First-principles data

With r2SCAN molecular dynamics, we obtain for a lattice O atom given an initial recoil energy in hafnium dioxide (monoclinic baddeleyite structure, axes a < b < c, β = 99°, bonded to 4 Hf, 192-atom cell at 0 K, kicked along [-1 0.34 0.28], 20° from pointing at a bonded neighbour, on a line that passes 0.7 Å from the Hf atom 2.0 Å ahead) (remark: this method missed its lab check in oxides; the pseudopotentials are a few % off in the closest collision; from the kinematics of one head-on collision with a free atom) a minimum incident Xe ion energy to transfer the threshold displacement energy (any surviving defect) of 73.3 eV and a knock-on threshold E_th (incident electron energy, any stable defect) of 177 keV. Calculations on a recoiling Si atom in Si (Fd-3m) (bonded to 4 Si, 144-atom cell at 0 K, kicked along [-0.17 -0.23 1], 39° from pointing at a bonded neighbour, on a line that passes 1.5 Å from the Si atom 1.8 Å ahead) with r2SCAN molecular dynamics (remark: not checked against measurements; may be too low, as the damage wasn't relaxed; from the kinematics of one head-on collision with a free atom) yield a minimum incident Xe ion energy to transfer the threshold displacement energy (any surviving defect) of 33.9 eV and a knock-on threshold E_th (incident electron energy, any stable defect) of 209 keV.